acetylacetone (enol) adsorbed on bare W(110), coverage 0.88 per nm², intact
functional: r2SCAN+rVV10
min. d(C–W), adsorbate C to surface W: 2.20 Å
min. d(O–W), adsorbate O to surface W: 2.01 Å
min. d(H–W), adsorbate H to surface W: 2.04 Å
largest adsorption-induced change in C-O bond length: 0.151 Å
maximum change in C–C bond length upon adsorption: 0.091 Å
largest adsorption-induced change in C-H bond length: 0.059 Å